Computed values

WAl3 (I4/mmm) | GGA-PBE | mean density of states in a window of roughly ±0.2 eV centred on E$_{F}$: 0.663 states/eV per atom | average v$_{F}$: 3.818 10⁵ m/s
Ga (Cmce), -1% biaxial strain in the (100) plane | LAK | mean density of states in a window of roughly ±0.2 eV centred on E$_{F}$: 0.199 states/eV per atom | average v$_{F}$: 8.305 10⁵ m/s
AlGa$_{2}$Sb$_{3}$Te$_{9}$, isolated sheet | LDA | mean density of states in a window of roughly ±0.2 eV centred on E$_{F}$: 0.243 states/eV per atom
hexagonal PbTiN$_{2}$ (#187) | LDA | mean density of states in a window of roughly ±0.2 eV centred on E$_{F}$: 0.889 states/eV per atom | average v$_{F}$: 2.488 10⁵ m/s | spin polarisation near the Fermi level: 18.11 % | maximum atom-resolved spin moment: 0.425 μ_B